DFT results

Crystal; Space group; Method; Reflectivity (450 nm) [%]; Reflectivity (550 nm) [%]; Reflectivity (633 nm) [%]; Reflectivity (650 nm) [%]
tetragonal SnRu2Mg; #123; DFT (r2SCAN); 50; 42; 32; 32
hexagonal Rh6LaGeSb3; #187; DFT (r2SCAN); 50; 53; 52; 51